rock-salt KCl [Fm-3m]
functional: Boltzmann equation in r2SCAN+rVV10
average κ_lat (r2SCAN+vdW, 300 K): 6.90 W/m-K
minimum principal component of κph(300 K) from the BTE at the r²SCAN level: 6.90 W/m-K
wave-like tunneling fraction of the lattice thermal conductivity at 300 K from the Boltzmann transport equation with r2SCAN: 2 %
mean relative phonon linewidth at 300 K (BTE, r2SCAN): 2.9 %
max/min LTC anisotropy at 300 K (DFT-r2SCAN + BTE): 1.00
measured: thermal conductivity = 6.7 W/(m K) (sylvite, 298 K)

RbKTe2 [P63/mmc], temperature: 300
functional: Boltzmann equation in r2SCAN+rVV10
average κ_lat (r2SCAN+vdW, 300 K): 0.57 W/m-K